Computed values

| formula | symmetry | case | theory | remark | b(⁹¹Zr) (axial hf coupling, A∥ = a + 2b) [MHz] |
|---|---|---|---|---|---|
| ZrSiO4 | I41/amd | N on O's site next to a vacancy of O, charge 0, spin 1/2, about Cs symmetry, nucleus: Zr with 1 N at 2.11 Å and 7 O at 2.14 to 2.34 Å, 3.55 Å from the atom with the most spin | r2SCAN on HSE06 geometries | this charge is never the stable one; the isotropic part lacks core polarization; in a test radical the isotropic part was over 25% off the all-electron value | -4.21 |